With r²SCAN+rVV10, we obtain for a freestanding HfO2 membrane with (101) faces and 8 cation layers, derived from the polar oIII polymorph (Pca2_1) (polar axis c, at -1.5% biaxial strain, with 1 × (OH⁻ added on the positive face and H⁺ added on the negative face) per 35 Å² cell) (remark: not checked against measurements) a mean M–(μ_2-O) bond distance on the face with positive bound charge of 2.01 Å, a mean Bader charge of 2-coordinate oxygen at the positively polarised face of -1.27 e, a mean M–(μ_3-O) bond distance on the face with positive bound charge of 2.15 Å, a mean Bader charge of 3-coordinate oxygen at the positively polarised face of -1.32 e, a d_avg(OH–cation) for 2-fold coordination at the positive polar surface of 2.20 Å and a mean Bader charge on OH bonded to 2 cations at the positive polar face of -0.69 e.

With RPBE//rev-vdW-DF2, we obtain for the HCl adsorbate on the Al termination of θ-CuAl2(001) with an existing chlorine adlayer of 9.6 atoms nm⁻² (1.46 nm² cell) (remark: the same calculation in rev-vdW-DF2 missed its lab check on clean surfaces; the surface itself rearranges; the layer has a lower arrangement that the search missed; may include a further rebuilding of the surface) an adsorbate binding energy (negative = attractive) of 0.07 eV.

Calculations on CHD* on Ru(10-15) (chd: 1,3-cyclohexadiene) with detailed balance with unit sticking on r²SCAN+rVV10//rev-vdW-DF2 (remark: the same calculation in rev-vdW-DF2 missed its lab check on binding energies) yield a log10 k_des(200 °C) in s⁻¹ of -18.6, a log10 k_des(300 °C) in s⁻¹ of -12.3 and a log10 k_des(400 °C) in s⁻¹ of -7.9.

Calculations on a Σ = 21 (4-21) symmetrical tilt boundary about [11-2] in f.c.c. copper with r2SCAN yield a distance from the center of the largest interstitial hole to the nearest nucleus of 1.99 Å.

With r²SCAN ΔSCF on r²SCAN+rVV10 geometries, we obtain for a Cl atom (bonded to Ti, and to Ga of the surface) of intact adsorbed TiCl4 on bare amorphous InGaZnO4 substrate (coverage 0.86 per nm²) (remark: its lab check passed, but had no case like this; one small patch, and a learned potential made the glass) a Cl 2p3/2 BE (vs. E_vac of the adsorbate-free surface, one-point calibration to experiment) of 204.73 eV.

With PBE0-D3(BJ)//ωB97X-D3(BJ), we obtain for the gas-phase dissociative electron attachment e⁻ + Zr(iPr)(OMe)3 → Zr(OMe)3⁻ + iPr (remark: not checked against measurements) a thermochemical onset at 0 K of 2.33 eV.

With transition-state theory on HSE06-D3(BJ)//r²SCAN+rVV10, we obtain for Mo(CO)6 adsorbed on a full inhibitor layer of butyltrihydroxysilane (bound by Si(nBu)(OH)3 + OH* → SiC4H11O3* + H2O; 3.6 per nm²), less one molecule per cell, on amorphous Al2O3 with 7.2 OH per 100 Å² of surface (1.11 nm² cell) (remark: not checked against measurements; one patch of a glass that a learned potential made; the reference layer relaxed to a lower form; the slab has a lower form; with estimated vibrations) an Arrhenius Ea for molecular desorption at 250 °C of 0.66 eV, a log10 k_des (k_des in s⁻¹) for desorption of the intact molecule at 150 °C of 8.5, a log10 k_des (k_des in s⁻¹) for desorption of the intact molecule at 250 °C of 10.1 and a log10 k_des (k_des in s⁻¹) for desorption of the intact molecule at 350 °C of 11.1.

With r²SCAN+rVV10, we obtain for the reaction C2F3O* → CF3* + CO* at a full inhibitor layer of CF3COOH (bound by CF3COOH → C2OF3* + O* + ½ H2; 3.4 per nm²) on clean (110) surface of tungsten (1.48 nm² cell) (remark: this method missed its lab check on layers' densities and losses; the products may lie far above their lowest places) an energy of reaction to the adsorbed products of 1.11 eV.

With r²SCAN+rVV10, we obtain for a 2-atom Mo cluster on bare α-MoO3(010) (unreacted with the surface) (remark: this method missed its lab check; an atom lies within the surface) an energy of the heaped or upright form less the flat-lying form of 0.61 eV.

With binary-encounter-Bethe (BEB) theory on Hartree-Fock orbitals with an ωB97M-V threshold, we obtain for gaseous GaMe(NH3) (name: ammine(methyl)gallium) (remark: not checked against measurements) a rate coefficient for ionization by electron impact (Maxwell–Boltzmann distribution, k_BT_e = 2 eV) of 1.2e-15 m³/s, a rate coefficient for ionization by electron impact (Maxwell–Boltzmann distribution, k_BT_e = 3 eV) of 5.4e-15 m³/s, a rate coefficient for ionization by electron impact (Maxwell–Boltzmann distribution, k_BT_e = 5 eV) of 2.3e-14 m³/s and a rate coefficient for ionization by electron impact (Maxwell–Boltzmann distribution, k_BT_e = 10 eV) of 8.8e-14 m³/s.

With transition-state theory on r²SCAN+rVV10, we obtain for the reaction O-H* + HfCp(NMe2)3 → O-Hf(C5H5)(NMe2)2* + HNMe2 (HfCp(NMe2)3 = (cyclopentadienyl)tris(dimethylamido)hafnium) at a full inhibitor layer of (dimethylamino)trimethylsilane (bound by SiMe3(NMe2) + H* → SiC3H9* + C2H7N; 2.8 per nm²), less one molecule per cell, on amorphous SiO2 with 4.1 OH per 100 Å² of surface (1.45 nm² cell, gas at 10 Pa) (remark: not checked against measurements; one patch of a glass that a learned potential made; the slab has a lower form; with estimated vibrations) a lg(r_net / s⁻¹) per site, competing pathways excluded, T = 150 °C of 2.6, a lg(r_net / s⁻¹) per site, competing pathways excluded, T = 250 °C of 1.4 and a lg(r_net / s⁻¹) per site, competing pathways excluded, T = 350 °C of 0.6.

Calculations on the reaction CH2CH(CH2)O* → CH2CH(CH)O* + H* on Mo(111) with harmonic transition-state theory on optB88-vdW//rev-vdW-DF2 (remark: the same calculation in rev-vdW-DF2 missed its lab check on barriers) yield a log10 of the forward rate constant in s⁻¹ at 200 °C of 5.0, a log10 of the forward rate constant in s⁻¹ at 300 °C of 6.3, a log10 of the forward rate constant in s⁻¹ at 400 °C of 7.3 and a log10 of the reverse rate constant in s⁻¹ at 300 °C, per site at unit coverages of 4.0.

Calculations on perovskite-type CaTiO3 in which silicon replaces 1 of the titanium atoms in 8 formula units (stress-free, space group P-1, pseudocubic axes a ≤ b ≤ c) with LDA (remark: not checked against measurements) yield a cell length a of 3.734 Å, a unit-cell edge length b of 3.743 Å, a lattice constant c of 3.747 Å, a cell volume divided by the number of formula units of 52.37 Å^3, an avg. ∠M–X–M (X = anion linking MX₆ octahedra) of 154.7 degrees and a maximum deviation from 90° of the angles between lattice vectors of 0.9 degrees.

Calculations on the etch step (*N)2(*NH)Si(NH2) + HF(g) → (*N)(*NH)SiF(NH2) + *NH (HF breaking the Si-N back bond (to *N)) on β-Si3N4(0001) terminated with 6.0 NH2/nm² and 6.0 NH/nm² (1.50 nm² cell) with RPBE//r²SCAN+rVV10 (remark: r2SCAN+rVV10 missed its lab check on barriers; a higher saddle may lie on the way) yield a barrier height measured from the adsorbed state of 2.31 eV and an ETS − E_separated reactants of 1.81 eV.

With transition-state theory on optB88-vdW//r²SCAN+rVV10, we obtain for the reaction pyridine → C5H5N* (in which its C bonds to the surface's O) on disordered RuO2 layer on Ru(0001), with 3.8 OH per nm² (a model of ruthenium's native oxide) (1.57 nm² cell, gas at 10 Pa) (remark: r2SCAN+rVV10 missed its lab check on sticking probabilities; a higher saddle may lie on the way; includes a rearrangement of the surface; its electronic state is in doubt; one patch of a glass that a learned potential made; with estimated vibrations) a log k (base 10, k in s⁻¹) for the surface reaction from the adsorbed state at 250 °C of -5.5.

Calculations on gaseous Zn(CF3)2⁺ (doublet, cation of: bis(trifluoromethyl)zinc) with ωB97X-D3(BJ) yield a Hirshfeld charge on Zn of 0.62 e, a least positive Hirshfeld charge on one trifluoromethyl ligand of 0.18 e, a most positive Hirshfeld charge on one trifluoromethyl ligand of 0.19 e, a Hirshfeld spin population on the Zn atom of -0.03, a lowest Hirshfeld spin population on one trifluoromethyl ligand of 0.50 and a highest Hirshfeld spin population on one trifluoromethyl ligand of 0.52.

With PBEsol, we obtain for perovskite-type BaTiO3 in which zirconium replaces 7 of the titanium atoms in 8 formula units (one quasi-random cell, stress-free, space group P1, pseudocubic axes a ≤ b ≤ c, single domain at 0 K and fixed strain) (remark: not checked against measurements; functionals disagree on whether it's polar; seems to include a switch that may be irreversible; the cell is polar, so this may be a frozen ferroelectric's response) a ΔD/(ε0 ΔE) along a between E = ±1 MV/cm of 112, a field-induced polarization along a at 1 MV/cm (stiffer sense) of 7.06 μC/cm2, a capacitive energy density at an a-axis electric field of 1 MV/cm with the stiffer polarity of 3.11 J/cm³, an induced dipole moment per unit volume along a at 1 MV/cm (softer bias polarity) of 12.60 μC/cm2 and a capacitive energy density at an a-axis electric field of 1 MV/cm with the softer polarity of 2.72 J/cm³.

Calculations on the homogeneous gas-phase protolytic reaction between IrF6 and HI producing IrF5I and HF with CCSD(T)//ωB97X-D3(BJ) (remark: the same calculation in ωB97M-V missed its lab check on activation energies; strong spin-orbit coupling is left out; its basis overbinds saddles with such heavy atoms, so the barrier is probably too low) yield a transition-state enthalpy at 298 K (relative to the separated reactants, quartet path, step 2 of 2) of 1.1 kJ/mol.

With binary-encounter-Bethe (BEB) theory on Hartree-Fock orbitals with an ωB97M-V threshold, we obtain for gaseous Ir(iPr-amd)(CO)2 (name: dicarbonyl(N,N'-diisopropylacetamidinato)iridium) (remark: not checked against measurements; Hartree-Fock's electronic state may differ from DFT's) a total electron impact ionisation cross-section at 50 eV of 31.5 Å², a total electron impact ionisation cross-section at 70 eV of 34.1 Å², a total electron impact ionisation cross-section at 100 eV of 33.8 Å², a total electron impact ionisation cross-section at 200 eV of 27.6 Å², a total electron impact ionisation cross-section at 500 eV of 16.5 Å² and a total electron impact ionisation cross-section at 1000 eV of 10.1 Å².

Calculations on the reaction [C6H6N]* + MoCl5 → Cl* + [C6H6N]MoCl4 at a full inhibitor layer of aniline (bound by aniline → C6H6N* + ½ H2; 4.3 per nm²) on clean NiAl(110) surface (0.92 nm² cell, gas at 10 Pa) with transition-state theory on r²SCAN+rVV10 (remark: not checked against measurements; a lower path may exist; from a constrained structure, not a true saddle; other bonds change too; the top may be a constrained point on the way into the layer; with estimated vibrations) yield a log10 of the reverse rate constant in s⁻¹ at 400 °C of -7.1.

Calculations on dissociative electron ionisation of an isolated SnH2(OH2) molecule into SnH(OH2)⁺, atomic hydrogen and 2 outgoing electrons with PBE0-D3(BJ)//ωB97X-D3(BJ) (remark: not checked against measurements) yield a thermochemical onset at 0 K of 8.91 eV.

With r2SCAN, we obtain for an O atom (bonded to 1 In, 1 Ga and 2 Zn at 1.91 to 2.25 Å) in amorphous In-Ga-Zn oxide (In:Ga:Zn = 4:2:3) (defect-free, quenched sample 6) (remark: such values missed their lab check; a learned potential made the glass) a ¹⁷O quadrupole coupling C_Q (eQV_zz/h) of -2.63 MHz and a quadrupolar asymmetry parameter ηQ of 0.15.

Calculations on atomic H on F/Si(111) with a single F bonded to each top Si atom (coverage 0.87 per nm²) with r²SCAN+rVV10 (remark: an idealized termination; a bond of the surface opens) yield a net atoms-in-molecules (Bader) charge on the adsorbate of -0.67 e, a vacuum level shift upon adsorption of -0.07 eV and a modulus of the adsorbate's Hirshfeld-projected spin magnetic moment of 0.03 μ_B.

Calculations on an additional zinc atom in the amorphous ZrO2 matrix (charge +2, mean over cells) with DD-PBE0 on r²SCAN geometries (remark: not checked against measurements; a learned potential made the glass) yield a barrier to diffuse 10 Å from its lowest-energy site of 2.96 eV.